transition-state theory on rev-vdW-DF2//r2SCAN+rVV10 gives the etch step (*Si)2(*SiH)SiF + HF(g) → (*Si)2SiF2 + *SiH2 (HF breaking the Si-Si dimer bond; doped with As; As in place of a subsurface Si, two bonds from the site) on silicon (100) surface in the 2×1 reconstruction with one hydrogen atom at each end of every dimer (1.18 nm² cell) (remark: r2SCAN+rVV10 missed its lab check on barriers; a state is metallic, and so sensitive to the k-mesh; for very heavy doping, and the dopant's effect is uncertain by about 0.1 eV) a common logarithm of the rate in s⁻¹ per empty site for crossing the barrier from the gas at 1 Torr and 25 °C of -14.2, a common logarithm of the rate in s⁻¹ per empty site for crossing the barrier from the gas at 1 Torr and 250 °C of -6.8, a common logarithm of the rate in s⁻¹ per empty site for crossing the barrier from the gas at 1 Torr and 600 °C of -2.7, a decadic logarithm of the barrier-crossing rate constant in s⁻¹ from the adsorbed state at 25 °C of -10.2, a decadic logarithm of the barrier-crossing rate constant in s⁻¹ from the adsorbed state at 250 °C of -0.6 and a decadic logarithm of the barrier-crossing rate constant in s⁻¹ from the adsorbed state at 600 °C of 4.6.
transition-state theory on RPBE//r2SCAN+rVV10 gives the reaction O-Hf(OiPr)3* + H2O → O-Hf(OH)(OiPr)2* + iPrOH (co-reactant's ligand exchange; following O-H* + Hf(OiPr)4 → O-Hf(OiPr)3* + iPrOH; the grafted Hf is bonded to one O and one OH of the surface) on α-cristobalite SiO2(101) with 4.9 single silanols per nm² (1.63 nm² cell) (remark: r2SCAN+rVV10 missed its lab check on barriers; the products lie above the transition state; the reference surface relaxed to a lower form) a lg(r/s⁻¹) per free surface site, gas → TS, 1 Torr, 300 °C of 0.1, a lg(r/s⁻¹) per free surface site, gas → TS, 1 Torr, 400 °C of 0.4, a log k (base 10, s⁻¹) referenced to the adsorbed state, T = 100 °C of 6.7, a log k (base 10, s⁻¹) referenced to the adsorbed state, T = 200 °C of 7.9, a log k (base 10, s⁻¹) referenced to the adsorbed state, T = 300 °C of 8.7 and a log k (base 10, s⁻¹) referenced to the adsorbed state, T = 400 °C of 9.3.